Simulation summary

compound	case	theory	remark	result
InGaZnO4 quenched into the amorphous state at 270 K ps⁻¹	O atom (bonded to 2 In and 1 Ga; 2.74 Å from the defect) at an O vacancy holding one H (charge -1; as H on metal; the missing O was bonded to 2 In and 1 Ga; nearest metals In at 1.8 Å, Ga at 2.1 Å, In at 2.4 Å, In at 3.5 Å and Ga at 3.5 Å)	DFT-r2SCAN	not checked against measurements; a learned potential made the glass; it may ionize in a larger cell; metals trap two of the electrons, and in HSE06 such forms are almost never as stable as charge +1; without the cell's charged background, about 0.2 eV higher per unit of positive charge; with the core hole its sign may differ	initial-state O 1s core-level binding energy shift relative to the O average in the defect-free film -0.45 eV; initial-state ΔBE(O 1s) vs. the same atom without the defect -0.14 eV
low quartz (silica)	Al–Al defect pair (Al(Si)–Al(Si)), charge -1, C1 symmetry, atom: the defect's Al, with 4 O as neighbours	DFT-r2SCAN	-	maximum eigenvalue of the atom's 3×3 on-site Hessian block (all other atoms frozen) 34.7 eV/Å²; middle eigenvalue of the on-site force-constant matrix with all other atoms held fixed 32.7 eV/Å²; minimum principal value of the onsite force-constant tensor Φii (all other atoms clamped) 21.2 eV/Å²